crystal	space group	functional	electron effective mass [mₑ]
Y₂AlBN₄	Cm	PBE	0.36